First-principles data

Task: estimate the rev-vdW-DF2 result for BaAl2Te4 (space group I422).
Answer: formation energy -0.96 eV/atom

Q: What does DFT-r2SCAN give for Ni$_{2}$AuAl (space group P4/mmm, #123) (remark: doubtful: the average over energy may be far from the value at the Fermi level itself, and can even change the other way)?
A: The density of states within about 0.2 eV of the Fermi level is 0.400 states/eV per atom and the mean Fermi velocity is 2.487 10⁵ m/s.

Task: estimate the DFT-PBEsol result for ScTi$_{7}$ (space group P-6m2, #187).
Answer: density of states within about 0.4 eV of the Fermi level 1.172 states/eV per atom, energy of mixing from Ti and Sc in the P63/mmc structure 27.74 meV/atom, shear modulus (Hill average) 51.75 GPa, Young's modulus (Hill average) 133.9 GPa, highest zone-centre vibration of the computed cell 272.6 cm⁻¹ and Poisson's ratio (Hill average) 0.294

Task: estimate the rVV10 result for PbBrI (space group R-3m) (-1% biaxial strain in the (0001) plane).
Answer: calculated band gap 1.84 eV

Task: estimate the WC result for RhCu$_{4}$Al$_{3}$ (space group P3m1, #156).
Answer: density of states within about 0.2 eV of the Fermi level 0.357 states/eV per atom

Q: What does PET-MAD-S 1.6 (machine-learned potential) give for Ca$_{2}$Y$_{4}$PtAu$_{5}$ (space group I4/mmm, #139)?
A: The highest zone-centre vibration of the computed cell is 195.4 cm⁻¹ and the energy of mixing from CaY2Au3 and CaY2Pt3 in the P4/mmm structure is -14.63 meV/atom.

Task: estimate the DFT-HSE06 result for TaTiNb$_{4}$Si$_{4}$ (space group P4/m, #83) ((001)-plane biaxial strain: +1%, cell clamped out of plane).
Answer: calculated band gap 0.00 eV

Q: What does DFT-HSE06 give for CsYIn$_{2}$Cl$_{6}$ (space group R3, #146)?
A: The formation energy is -1.80 eV/atom.

Task: estimate the AM05 result for ordered AlAs$_{0.2}$Sb$_{0.8}$ (space group R3m, #160) (remark: doubtful: it includes the strain energy of another functional's geometry).
Answer: formation energy -0.15 eV/atom

Task: estimate the PET-OMat-S (machine-learned potential) result for Pt$_{6}$ZnGa (space group Cmmm, #65).
Answer: elastic Debye temperature 157.7 K

Q: What does r2SCAN+SOC give for AgCu$_{4}$In (space group F-43m, #216) (remark: doubtful: it includes the strain energy of another functional's geometry)?
A: The formation energy is 0.01 eV/atom.

Q: What does PBE0 give for ZnIn$_{2}$GeN$_{4}$ (space group I-42m, #121)?
A: The calculated smallest direct gap is 2.153 eV.